Computed values

bare m-HfO₂(001) surface, F atom (bonded to C; F-C 1.32 Å; one of 2 alike) of intact adsorbed hexafluoroacetylacetone (enol), 0.95 nm⁻² coverage
functional: r²SCAN+rVV10
remark: the surface is metastable, as it has a lower form; at best metastable, as a reacted form is lower; a bond of the surface opens
height above the topmost non-hydrogen atom of the adsorbate-free surface: 2.9 Å